First-principles data

DFT (PBE) run on Sb4Se3Te3 in C2/m finished: shear modulus (Hill average) = 11.55 GPa, Young's modulus (Hill average) = 28.09 GPa, Poisson's ratio (Hill average) = 0.216, longitudinal speed of sound in a polycrystal = 2.355 km/s, transverse speed of sound in a polycrystal = 1.418 km/s, elastic Debye temperature = 147.1 K
MACE-MPA-0 (machine-learned potential) run on orthorhombic Al2B2SbP3 in Fmm2 finished: shear modulus (Hill average) = 36.13 GPa, Young's modulus (Hill average) = 95.23 GPa, highest zone-centre vibration of the computed cell = 446.6 cm⁻¹, energy of mixing from AlBSb2 and AlBP2 in the P-4m2 structure = 11.31 meV/atom, Poisson's ratio (Hill average) = 0.318, Vickers hardness (empirical estimate) = 5.456 GPa
PET-OMat-S (machine-learned potential) run on MoGeSi in I4mm finished: shear modulus (Hill average) = 140.4 GPa, Young's modulus (Hill average) = 332.2 GPa, elastic constant C11 = 323.2 GPa, elastic constant C12 = 113.2 GPa, elastic constant C13 = 81.47 GPa, elastic constant C33 = 373.1 GPa
PET-MAD-S 1.6 (machine-learned potential) run on cubic Cu3Rh in Pm-3m finished: shear modulus (Hill average) = 58.62 GPa, Young's modulus (Hill average) = 155.1 GPa, highest zone-centre vibration of the computed cell = 250.5 cm⁻¹, energy of mixing from Rh and Cu in the Fm-3m structure = 26.58 meV/atom, Poisson's ratio (Hill average) = 0.323, longitudinal speed of sound in a polycrystal = 4.734 km/s
PET-OMat-S (machine-learned potential) run on monoclinic Ni3Cd2Sn2 in C2/m finished: shear modulus (Hill average) = 31.18 GPa, Young's modulus (Hill average) = 83.15 GPa
DFT (PBE) run on SiGe5N8 in I-4 finished: shear modulus (Hill average) = 107.4 GPa, Young's modulus (Hill average) = 271.9 GPa, elastic constant C11 = 275.4 GPa, elastic constant C12 = 151.7 GPa
PET-OMat-S (machine-learned potential) run on monoclinic ordered Sn0.0625Ge0.0625Si0.875 in Cm finished: shear modulus (Hill average) = 54.12 GPa, Young's modulus (Hill average) = 132.2 GPa, highest zone-centre vibration of the computed cell = 486.4 cm⁻¹, energy of mixing from GeSi7 and SnSi7 in the Pm structure = 2.509 meV/atom, Poisson's ratio (Hill average) = 0.222, Vickers hardness (empirical estimate) = 8.172 GPa
DFT (PBE) run on CsKPdBr4 in Pmmm finished: shear modulus (Hill average) = 4.67 GPa, Young's modulus (Hill average) = 11.97 GPa, highest zone-centre vibration of the computed cell = 237.3 cm⁻¹, energy of mixing from K2PdBr4 and Cs2PdBr4 in the P4/mmm structure = 4.469 meV/atom
DFT (PBE) run on chalcopyrite-type zinc silicon phosphide finished: shear modulus (Hill average) = 55.16 GPa, Young's modulus (Hill average) = 137.3 GPa, elastic constant C11 = 141.9 GPa, elastic constant C12 = 64.09 GPa, elastic constant C13 = 64.66 GPa, elastic constant C33 = 136.5 GPa
DFT (PBEsol) run on TaNbP4 in Cm finished: shear modulus (Hill average) = 114.8 GPa, Young's modulus (Hill average) = 281.6 GPa, Poisson's ratio (Hill average) = 0.227, longitudinal speed of sound in a polycrystal = 6.781 km/s, transverse speed of sound in a polycrystal = 4.032 km/s, elastic Debye temperature = 532.1 K
MACE-MPA-0 (machine-learned potential) run on orthorhombic ordered Hf2TiSi0.5Ge0.5O8 in Pmmm finished: shear modulus (Hill average) = 106.2 GPa, Young's modulus (Hill average) = 272.4 GPa, highest zone-centre vibration of the computed cell = 784.6 cm⁻¹, Poisson's ratio (Hill average) = 0.282, longitudinal speed of sound in a polycrystal = 6.969 km/s, transverse speed of sound in a polycrystal = 3.840 km/s
MACE-MPA-0 (machine-learned potential) run on monoclinic SnGe2SeTe2 in Cm finished: shear modulus (Hill average) = 12.10 GPa, Young's modulus (Hill average) = 31.43 GPa, Poisson's ratio (Hill average) = 0.298, longitudinal speed of sound in a polycrystal = 2.675 km/s, transverse speed of sound in a polycrystal = 1.434 km/s, elastic Debye temperature = 156.8 K
PET-OMat-S (machine-learned potential) run on tetragonal GeC3 in P-4m2 finished: shear modulus (Hill average) = 207.8 GPa, Young's modulus (Hill average) = 487.1 GPa, elastic constant C11 = 534.6 GPa, elastic constant C12 = 38.41 GPa, elastic constant C13 = 123.3 GPa, elastic constant C33 = 609.2 GPa
PBEsol+D3 run on K3NaH4 in Pm-3m finished: shear modulus (Hill average) = 12.05 GPa, Young's modulus (Hill average) = 28.77 GPa, Poisson's ratio (Hill average) = 0.194, longitudinal speed of sound in a polycrystal = 4.580 km/s, transverse speed of sound in a polycrystal = 2.823 km/s, elastic Debye temperature = 342.7 K
SevenNet-l3i5 (machine-learned potential) run on orthorhombic KRb3NiHgO4 in Amm2 finished: shear modulus (Hill average) = 12.94 GPa, Young's modulus (Hill average) = 33.28 GPa, highest zone-centre vibration of the computed cell = 778.2 cm⁻¹, energy of mixing from KRb3Ni2O4 and KRb3Hg2O4 in the Amm2 structure = -2.965 meV/atom
PET-OMat-S (machine-learned potential) run on orthorhombic Co4SiV in Pmc2_1 finished: shear modulus (Hill average) = 91.52 GPa, Young's modulus (Hill average) = 240.7 GPa, highest zone-centre vibration of the computed cell = 389.1 cm⁻¹, Poisson's ratio (Hill average) = 0.315, longitudinal speed of sound in a polycrystal = 6.512 km/s, transverse speed of sound in a polycrystal = 3.385 km/s